Calculated properties

formula  space group  case  method  result
InTiMg4  #38  -  DFT (PBEsol)  lattice constant a 5.006 Å; lattice constant b 3.097 Å; lattice constant c 16.40 Å; density 3.395 g/cm³; mean distance to the nearest neighbour 3.052 Å; mean distance from Mg to its 12 nearest neighbours 3.108 Å
InAlSe2  #59  superlattice period 2 + 2  r2SCAN meta-GGA  mean distance from Al to its 6 nearest neighbours 2.607 Å